YTi4Co5 [P4/mmm] by r2SCAN -> mean Bader effective charge Q_B of Y 1.35 e, mean Bader effective charge Q_B of Ti 1.32 e, mean Bader effective charge Q_B of Co -1.33 e
Th3Au4 [R-3] by r2SCAN -> mean Bader effective charge Q_B of Th 1.83 e, mean Bader effective charge Q_B of Au -1.37 e